{"compound": "vanadium carbide (V3C2)", "space_group": "Cmcm", "method": "r2SCAN meta-GGA", "incompressibility [GPa]": 288}